According to TASK, O vacancy near the amorphous HfO$_{2}$/amorphous InGaZn$_{4}$O$_{7}$ interface (2.7 Å into the a-InGaZn$_{4}$O$_{7}$ from interface 1) (remark: one site in one model; one charge is only metastable; the glass itself may hold the carrier; includes a wider rearrangement of the stack; an unsure charge correction; a lower structure may be missing; the same calculation in HSE06 missed its lab check) has a transition level above valence band of amorphous InGaZn4O7 (+2/0) of 2.80 eV.